DFT results

formula, symmetry, system, functional, D(E) averaged from about 0.2 eV below to about 0.2 eV above E_F [states/eV per atom], mean carrier speed at the Fermi energy [10⁵ m/s], near-E_F spin polarization [%], largest local magnetic moment (spin contribution) [μ_B], energy relative to the unstrained structure [meV/atom], uniaxial tensile stress (negative in compression) [GPa], lab value
L10 NiFe, P4/mmm, "+1% uniaxial strain along [100], other dimensions held", PBE, 0.642, 4.497, -48.49, 2.662, 1.147, 3.583, "unstrained Fe0.5Ni0.5 (alloy, Fm-3m): ordered moment 2.54 μB (single crystal, for Fe, 300 K, disordered, neutron scattering)"